When N_As substitutional defect at a 30° Shockley partial with Ga core in gallium monoarsenide (space group F4̄3m, #216) (Burgers vector 1/6⟨112⟩, line along ⟨110⟩, glide plane (111), core structure: glide set, with its core atoms paired along the line, one defect per 16.0 Å of line) is calculated with r2SCAN, the distance from N to its nearest atom (in the bulk, charge 0) is 2.07 Å, the Löwdin charge of N (in the bulk, charge 0) is -0.71 e and the relaxation volume (in the bulk, charge 0) is -29.3 Å³.